DFT results

[r²SCAN] NaTiNbSe4 (space group Cm): dNN(Ti–Se) = 2.56 angstrom, dNN(Nb–Se) = 2.58 angstrom, dNN(Na–Se) = 2.94 angstrom
[r2SCAN+U+rVV10] MnAlCl₆ (space group C2): dNN(Al–Cl) = 2.29 angstrom, dNN(Mn–Cl) = 2.29 angstrom
[r2SCAN+rVV10] Tl₄Pm₃HoS₈ (space group R3̄m): dNN(Ho–S) = 2.75 angstrom, dNN(Pm–S) = 2.81 angstrom, dNN(Tl–S) = 3.21 angstrom
[r²SCAN] La₃MgPt₈ (space group R3m): nearest-neighbour spacing d(Pt–Pt) = 2.70 angstrom, dNN(Mg–Pt) = 3.01 angstrom, dNN(La–Pt) = 3.09 angstrom
[r²SCAN] Sc₄RhAu₃ (space group Pmmm): dNN(Sc–Rh) = 2.80 angstrom, dNN(Sc–Au) = 2.86 angstrom
[r²SCAN] BaMgNiGa₂ (space group P4/mmm): dNN(Ni–Ga) = 2.36 angstrom, dNN(Mg–Ni) = 2.46 angstrom, dNN(Ba–Mg) = 3.33 angstrom
[r²SCAN] cubic double perovskite Sr₂CdWO₆: dNN(W–O) = 1.91 angstrom, dNN(Cd–O) = 2.21 angstrom, dNN(Sr–O) = 2.91 angstrom
[r2SCAN+rVV10] Ba4AsI5 (space group C2/m): dNN(Ba–As) = 3.28 angstrom, dNN(Ba–I) = 3.41 angstrom
[r2SCAN+U+rVV10] CaCo₂Mn₄O₁₂ (space group C2): dNN(Mn–O) = 1.87 angstrom, dNN(Co–O) = 1.89 angstrom, dNN(Ca–O) = 2.35 angstrom
[r²SCAN] HfZrCTe (space group R3m): dNN(Hf–C) = 2.30 angstrom, dNN(Zr–C) = 2.42 angstrom, dNN(Zr–Te) = 2.95 angstrom
[r²SCAN] YbAmO₄ (space group R3̄m): dNN(Am–O) = 2.15 angstrom, dNN(Yb–O) = 2.32 angstrom
[r²SCAN] MgTeO4 (space group P21/c): dNN(Te–O) = 1.85 angstrom, dNN(Mg–O) = 2.07 angstrom